V_Sb in In2AlSb3 (No. 119) (site 2c at 0 0.5 0.25, in the growth that favours it most) was studied in r2SCAN+rVV10 with HSE06 band edges (remark: further charges may be stable), where its midgap formation energy equals 1.88 eV. Within r2SCAN+rVV10 with HSE06 band edges, F_S in Sb2Te2S (No. 166) (in the growth that favours it most) is found to have a midgap formation energy of 0.78 eV. Li_Sr in Sr3Al2P4 (No. 15) (site 4e at 0 0.1 0.25, in the growth that favours it most) was studied in r2SCAN with HSE06 band edges, where its midgap formation energy equals 0.57 eV. Within r2SCAN with HSE06 band edges, V_Cl in DyMoO4Cl (No. 12) (in the growth that favours it most) (remark: further charges may be stable) is found to have a midgap formation energy of -0.07 eV. Within r2SCAN with HSE06 band edges, N_O in ZnGaAlO4 (No. 74) (site 8i at 0.23 0.25 0.02, in the growth that favours it most) is found to have a midgap formation energy of 2.58 eV. Within r2SCAN+rVV10 with HSE06 band edges, Cd_i in CdZnTe2 (No. 115) (in the growth that favours it most) (remark: further charges may be stable) is found to have a midgap formation energy of 1.75 eV. O_i in Sr5Ga6O14 (No. 14) (in the growth that favours it most) was studied in r2SCAN with HSE06 band edges, where its midgap formation energy equals 2.02 eV. H_i in Be2PN3 (No. 36) (in the growth that favours it most) was studied in r2SCAN with HSE06 band edges, where its midgap formation energy equals 2.35 eV.